| Crystal | Space group | Method | Remark | Mixing energy relative to MgCd3O4 and MgZn3O4 in the Pmmm structure [meV per atom] |
|---|---|---|---|---|
| Cd2ZnMgO4 | Pmmm | AM05 | doubtful: the cell and its end members may not have kept one structure | 84.10 |